First-principles data

According to r2SCAN-D4//ωB97X-D3(BJ), the gas-phase dissociative electron attachment e⁻ + FeCl2(CO)3 → FeCl2(CO)2⁻ + CO (remark: not checked against measurements; a ground state's spin is unsure) has a 0 K thermochemical threshold energy of -2.88 eV. According to r2SCAN+rVV10 with HSE06 band edges, the point defect Si<sub>i</sub> in alpha-As<sub>2</sub>Se<sub>3</sub> (remark: a further charge may be stable; a lower state may be missing) has a maximum stable charge state, q<sub>max</sub> of 2 e and a minimum stable charge q<sub>min</sub> of 0.00 e. According to ωB97X-D3(BJ), gaseous Ge(OMe)3⁻ (singlet, anion of: trimethoxogermanium) has a shortest Ge–O bond length (central atom to ligand) of 1.878 Å, a maximum Ge–O distance (central atom to ligand) of 1.894 Å, an O-Ge-O bond angle (min.) of 93 ° and a largest angle subtended at Ge by two O atoms of 99 °. At the r²SCAN level, O diffusing interstitially in bcc Ta (path: the lowest for long-range travel) shows an E<sub>m</sub> of 1.08 eV.